Computed values

compound, theory, remark, "energy of formation from CH4(g), H2O(g) and H2(g) [eV]"
CH2CHO_ads on ruthenium (0001), RPBE//rev-vdW-DF2, the same calculation in rev-vdW-DF2 missed its lab check, 2.70